First-principles data

Compound, Symmetry, System, Method, Remark, Result
rutile titanium(IV) oxide, -, "point defect Ni_Ti, charge +2, spin 1, about Cs symmetry, nucleus: O with 1 Ni at 1.85 Å and 2 Ti at 1.95 to 1.98 Å, 2.79 Å from the atom with the most spin, mean of 2 alike", PBEsol on HSE06 geometries, "a lower, rearranged state exists; the ground state is unsure; not a gapped ground state in this method", isotropic ¹⁷O hyperfine constant A_iso 0.76 MHz; ¹⁷O anisotropic hfi parameter (A∥ − a)/2 2.95 MHz; ¹⁷O C_Q -5.90 MHz; local spin population from Voronoi analysis 0.028 electrons
"4H-SiC(000-1):H (1 ML, one H per top C atom)", -, "etch step (*Si)3CH + O(g) → (*Si)3C• + OH(g) (O• taking H), 0.98 nm^2 surface supercell", r2SCAN+rVV10, this method missed its lab check on barriers; on the hexagonally stacked one of this polytype's two terraces; semilocal DFT tends to lower or remove radicals' barriers, transition-state energy relative to the separated reactants -0.33 eV
exchange reaction ReF6(g) + AlI3(g) → ReF5I(g) + AlFI2(g), -, -, PBE0-D3(BJ)//ωB97X-D3(BJ), not checked against measurements; strong spin-orbit coupling is left out, "transition-state enthalpy (298 K, doublet, step 2 of 2) relative to infinitely separated reactants -14.1 kJ mol⁻¹"
"initially bare monoclinic HfO2(-111), then modified (O replaced by 2 Cl: 3.1 per nm²)", -, "recoil ejection of Hf from the surface, kick along the outward normal to the Hf atom, which has 4 Hf-O and 2 Hf-Cl bonds to the surface and lies 2.33 Å below the highest atom, 1.31 nm² cell at 0 K, one trajectory after a recoil of 21.91 eV, the departing fragment being the kicked atoms with any ligands that hung on them, less any that have broken away", r2SCAN molecular dynamics, "may be off, as the trajectory didn't conserve energy well", height gained by the departing fragment at t = 123.71 fs 3.50 Å; height gained by the departing fragment at t = 193.58 fs 4.00 Å; height gained by the departing fragment at t = 243.68 fs 4.52 Å; height gained by the departing fragment at t = 284.27 fs 5.00 Å; height gained by the departing fragment at t = 380.06 fs 5.50 Å
diamond cubic Si, Fd-3m, "B on Si's site next to Te on Si's site, charge 0, spin 1/2, about Cs symmetry, nucleus: Si with 4 Si at 2.36 Å, 8.13 Å from the atom with the most spin", r2SCAN on HSE06 geometries, the cell is far too small for this state; sensitive to the k-mesh; the isotropic part lacks core polarization, ²⁹Si isotropic hyperfine coupling constant -17.8 MHz; anisotropic part b of the silicon-29 hyperfine interaction (where A∥ = a + 2b) -0.21 MHz
hydroxylated rutile SnO2(110) with 4.7 terminal and 4.7 bridging OH per nm², -, "Ga atom (in C2H6GaO; bonded to O and C, and to 2 O of the surface) of the adsorbed product of the step O-GaEt2* + H2O → O-GaEt(OH)* + C2H6 (earlier: GaEt3 binds at O-H and loses Et as C2H6), surface coverage 0.78 nm⁻²", r2SCAN+rVV10, the product may have lower forms, gallium–oxygen bond length 1.84 Å; gallium–carbon bond length 1.95 Å; closest Ga–O contact distance to the surface 1.91 Å; distance from Ga to the farthest surface O atom bonded to it 1.95 Å; vertical distance above the highest heavy atom of the adsorbate-free surface 0.8 Å
bare (111)-oriented Ir, -, "band of the bend of IrH bonded to 9 Ir (the lower in wavenumber of 2 such; one mode per cell) at the reacting site before the step Br* + H* → HBr (earlier: HBr dissociates at a bond to H), supercell cross-section 1.0 nm²", r2SCAN+rVV10, not checked against measurements, "infrared intensity I_⊥ (per cell, field perpendicular to the surface plane) 0.0 km/mol"
MoN, Pnma, "Ar trapped at a vacancy of Mo, Ar next to 6 N and 8 Mo", RPBE on rescaled r2SCAN geometries, "not checked against measurements; the small cell strains the interstitial, raising its energy", "interstitial Ar–vacancy binding energy without zero-point correction (positive = attractive) 5.13 eV; Ar–vacancy binding energy (relative to interstitial Ar, positive for attraction, with r2SCAN ZPE correction) 5.13 eV"
amorphous ternary oxide containing gallium and zinc in a mole ratio of 5 to 1, -, "O atom (neighbours Ga at 1.89 Å (which has 5 O), Ga at 1.96 Å (6 O), Ga at 1.98 Å (5 O), Ga at 2.04 Å (5 O)), quenched sample no. 8, free of defects, convolved with a 1 eV broadening function, energies calibrated on the observed peak of ZnO", LAK with a full core hole on r2SCAN geometries, not checked against measurements; a learned potential made the glass, maximum cross-section σ_max of the 1st of 2 O K-edge absorption peaks 1.57 Mb; peak absorption cross section at the oxygen K edge (2nd peak out of 2) 0.83 Mb
the reaction N2H4* → NH2NH* + H* on Rh(111) precovered with 1.3 (Cp) per nm², -, 1.57 nm² cell, harmonic transition-state theory on rev-vdW-DF2, this method missed its lab check on clean surfaces' barriers, "log10 of the forward rate coefficient in s⁻¹ at 200 °C 7.0; log10 of the forward rate coefficient in s⁻¹ at 300 °C 8.1; log10 of the forward rate coefficient in s⁻¹ at 400 °C 8.8; common logarithm of the rate constant of the back reaction in s⁻¹ per site, at 300 °C and unit coverages 3.4"
"SiO2(101) (α-cristobalite, 4.9 single silanols/nm²)", -, "band of the O-H stretch of weakly hydrogen-bonded OH bonded to Si (the higher in wavenumber of 2 such; 2 modes per cell) at the reacting site before the step O-H* + BCl3 → O-BCl2* + HCl, supercell cross-section 1.6 nm²", PBEsol, such values missed their lab check in r2SCAN+rVV10, mean harmonic wavenumber weighted by IR intensity 3588 1/cm
A-type lanthanum sesquioxide, -, "N_O–Ge_La, minimum-energy configuration at every charge state", HSE06, an unsure charge correction; not checked against measurements, pressure coefficient of the (+3/+2) transition level relative to the valence band maximum -37 meV/GPa; ∂(E_CBM − ε(+3/+2))/∂P 42 meV/GPa
the aqueous cleavage of the Ge-Si bond of Ge(OH)F2-SiH3 (a cluster model of SiGe) by HF2⁻, -, "3 further explicit waters, etchant at 1 mol/L, associative path", r2SCAN-D4/SMD//B3LYP-D4, this method missed its lab check; the change with temperature is unreliable; ωB97M-V's barriers for Ge and SiGe are far above those from measured etch rates, log10 of the pseudo-first-order Eyring rate constant per bond in s⁻¹ at 80 °C and 1 mol/L etchant -6.4
dissociation of adsorbed CH3CH(CH3)OH into adsorbed CH3CH(CH3)O and H on CO-precovered Ru(0001) (9.8 CO per nm²), -, cell cross-section 1.02 nm^2, r2SCAN+rVV10//rev-vdW-DF2, "the same calculation in rev-vdW-DF2 missed its lab check on clean surfaces' barriers; the barrier may be too high, as the path starts above the reactants' lowest state; any barrier to entering the layer is left out", "apparent activation barrier, referenced to the gas-phase reactant -0.22 eV"
gaseous RuH(Me-amd)2(CH3O)(CO), -, "Me-amd: N,N'-dimethylacetamidinate", ωB97X-D3(BJ), -, permanent dipole moment 1.76 D
reaction of H3O⁺(aq) with the Nb2O5 model cluster NbO(OH)2-ONbO(OH)2 that hydrolyzes the Nb–O bond, -, "with 3 extra water molecules treated explicitly, 1 mol L⁻¹ etchant, via hydrolysis", LC-ωPBE-D3(BJ)/SMD//B3LYP-D4, "this method missed its lab check; includes the metal's uptake of water; the metal may hold too few waters; forms with a further bridge, which can be much lower, were left out", ΔG_RC relative to isolated reactants (T = 25 °C) -20.4 kJ mol⁻¹; free energy barrier to Nb–O bond breaking measured from the isolated reactants at 25 °C 6.8 kJ mol⁻¹; Gibbs free energy of the product complex relative to the separated reactants at 25 °C -0.8 kJ mol⁻¹
single Au atom adsorbed on W(110) at a biaxial strain of −3%, -, -, transition-state theory on r2SCAN+rVV10, not checked against measurements, hopping rate per path in the easiest direction at 25 °C 1.8e+07 s⁻¹; hopping rate per path in the easiest direction at 100 °C 1.4e+08 s⁻¹; hopping rate per path in the easiest direction at 250 °C 1.5e+09 s⁻¹; hopping rate per path in the easiest direction at 400 °C 5.3e+09 s⁻¹
"Y- and Mo-codoped o-HfO2 (Pca2₁), Y at 6.25% and Mo at 3.12% of the cation sublattice", -, "zero stress, one Hf29Y2MoO64 SQS supercell, coherent switching, oxygen moving across the cation planes, Pbcm pathway", r2SCAN+rVV10, this method missed its lab check; real films switch at far lower fields, "homogeneous-switching coercive field from the path's steepest slope, forward 17.6 MV/cm; E_c (intrinsic, max. path slope, backward) 17.6 MV/cm"
hafnium zirconate, Pc, "point defect Mn_Hf, polar orthorhombic phase, Hf and Zr in alternate (001) planes, charge -1, spin 2, about C1 symmetry, nucleus: Hf with 7 O at 2.04 to 2.28 Å, 3.69 Å from the atom with the most spin, mean of 2 alike", PBEsol on HSE06 geometries, hardly checked against measurements for such a metal; the isotropic part lacks core polarization, isotropic hyperfine coupling constant of ¹⁷⁷Hf 0.79 MHz; ¹⁷⁷Hf anisotropic hyperfine parameter b (A∥ = a + 2b) 0.14 MHz
"ZnO (wurtzite), Sc content 12.5% of cation sites, compensating cation vacancies 6.25% of cation sites", -, "zero pressure, single Zn39Sc6O48 SQS realization, uniform (no nucleation or domain walls) switching through the layered hexagonal structure", r2SCAN, not checked against measurements, "ΔE_sw (switching barrier) 52.0 meV per formula unit; energy of the polarization-reversed state with respect to the starting state, for a fixed dopant arrangement 16.6 meV per formula unit"
gaseous GeH2(py), -, name: dihydrido(pyridine)germanium, G0W0@ωB97X-D3(BJ)//ωB97X-D3(BJ), not checked against measurements, "ionisation energy of occupied level 13, counted from the highest, degenerate levels grouped 21.5 eV; ionisation energy of occupied level 14, counted from the highest, degenerate levels grouped 25.1 eV; ionisation energy of occupied level 15, counted from the highest, degenerate levels grouped 26.2 eV; ionisation energy of occupied level 16, counted from the highest, degenerate levels grouped 30.2 eV"
silicon–fluorine bond scission in Si(OH)3-F on reaction with OH⁻ under aqueous conditions, -, "associative attack at 1 molar etchant, with 6 more water molecules included explicitly", PBE0-D3(BJ)/SMD//B3LYP-D4, this method missed its lab check, maximum Gibbs energy rise from the reactants or any minimum to a later transition state at 25 °C 59.8 kJ mol⁻¹; log10 of the pseudo-first-order Eyring rate constant per bond in s⁻¹ at 25 °C and 1 mol/L etchant 2.3
decomposition of HCO* to CH* + O* over Al/Co-terminated CoAl(110) in the presence of coadsorbed Al(CH3) (3.3 nm⁻²), -, cell cross-section 0.91 nm^2, RPBE//rev-vdW-DF2, not checked against measurements; the program warned about an electronic state, "reaction energy E_rxn, non-interacting separate adsorbates -0.82 eV"
"amorphous mixed oxide of indium, gallium and zinc in the atomic proportions 4:2:3", -, "Ga atom (with a share of the trapped electrons; neighbours O at 1.90, 1.94 and 1.99 Å; nearest metal Zn at 2.68 Å; 1.66 Å from the defect) at an O vacancy holding one H (charge -1; as H on metal; the missing O was bonded to 1 In, 1 Ga and 2 Zn; nearest metals Zn at 1.6 Å, Ga at 1.7 Å, Zn at 2.0 Å, In at 2.6 Å and Zn at 3.2 Å)", r2SCAN, "a learned potential made the glass; it may ionize in a larger cell; metals trap two of the electrons, and in HSE06 such forms are almost never as stable as charge +1", change in s-orbital occupation in the atomic sphere relative to the same atom in the defect-free structure 0.15
polar Pca2₁ phase of ZrO2 with 6.25 cat.% In and compensating vacancies on 1.56% of O sites, -, "(001) layer under equibiaxial strain of 0%, one Zr30In2O63 special quasi-random cell, domain-wall-free switching through Pbcm with oxygen displaced across the cation layers", r2SCAN+rVV10, -, mean anion displacement relative to the cations 0.718 Å; effective anion charge averaged over the switching path -2.02 e
H-terminated Si0.5Ge0.5(100)-(2×1) (one H per dimer atom), -, "band of the rock of CH2 bonded to C and N (mixed with the rock of CH3 bonded to C; 2 modes per cell) at the reacting site after the step Si-H* + Hf(NEtMe)4 → Si-Hf(NEtMe)3* + HNEtMe, supercell cross-section 1.2 nm²", r2SCAN+rVV10, not checked against measurements; one random arrangement of the alloy; the product may have lower forms, "infrared intensity I_⊥ (per cell, field perpendicular to the surface plane) 1.0 km/mol"
the first transition state in the aqueous cleavage of the Ge-O bond of GeH(SiH3)2-OH (a cluster model of SiGe) by HF with H3O⁺, -, "3 further explicit waters, etchant at 1 mol/L, its parts already together, associative path; at this point: Ge-F forms and H transfer", B3LYP-D4/C-PCM, -, Ge(central)–O(leaving) bond length 2.044 Å; imaginary frequency (absolute value) 105 1/cm; interatomic distance r(Ge-F) for the developing bond 2.293 Å; forming bond–leaving group bond angle 177 °
gas-phase silylation reaction Ti(CH3)Cl3 + SiH2Cl2 → Ti(SiHCl2)Cl3 + CH4, -, -, transition-state theory with Eckart tunneling on ωB97M-V//ωB97X-D3(BJ), not checked against measurements, "log10 rate constant (cm3 molecule-1 s-1, 100 °C, high-P limit) -31.5; log10 rate constant (cm3 molecule-1 s-1, 200 °C, high-P limit) -28.2; log10 rate constant (cm3 molecule-1 s-1, 300 °C, high-P limit) -25.9; log10 rate constant (cm3 molecule-1 s-1, 400 °C, high-P limit) -24.3"
decomposition of surface-bound CH to surface-bound carbon and hydrogen atoms on aluminum/ruthenium-terminated RuAl(110), -, -, RPBE//rev-vdW-DF2, -, activation energy from the adsorbed reactant 1.01 eV
manganese substituting for silicon at the Σ3 (112)[1-10] symmetric tilt grain boundary in fluorite CoSi2, -, "solute swapped for a Si atom 1.3 Å from the plane of the boundary, one per 1.04 nm² of boundary area", r2SCAN, not checked against measurements, energy of the segregated solute minus that of the solute on a substitutional site in bulk CoSi2 -0.94 eV
amorphous ternary oxide containing gallium and zinc in a mole ratio of 1 to 5, -, "Zn atom (bonded to 4 O; 3.85 Å from the defect) at an O vacancy (charge 0; the missing O was bonded to 4 Zn; nearest metals Zn at 1.6 Å, Zn at 1.7 Å, Zn at 1.9 Å, Zn at 2.4 Å and Zn at 3.1 Å)", HSE06 on r2SCAN geometries, such values missed their lab check; a learned potential made the glass, zinc-67 quadrupolar coupling C_Q -14.2 MHz
hydroxylated m-ZrO2(001) with 7.5 bridging OH/nm², -, "band of the symmetric Mo-O stretch of O bonded to Mo and two Zr (mixed with the skeletal bend at Zr bonded to seven O; skeletal bend at Zr bonded to six O; one mode per cell) at the reacting site after the step O-H* + MoO2Cl2 → O-MoO2Cl* + HCl, supercell cross-section 1.1 nm²", rev-vdW-DF2, "such values missed their lab check in r2SCAN+rVV10; the product may have lower forms; less sure, as it couples to atoms that were held", harmonic normal-mode frequency 624 1/cm